At the DD-PBE0 on HSE06 geometries level, an O–Ti defect pair (Oᵢ–Ti_Hf) in ferroelectric orthorhombic hafnia (charge +1, spin 1/2, about C1 symmetry, nucleus: Ti with 8 O at 1.91 to 2.70 Å, part of the defect, 2.16 Å from the atom with the most spin) (remark: this charge is never the stable one; the electron may be partly the host's own) shows a net spin on the atom (in its Voronoi cell) of -0.012 electrons.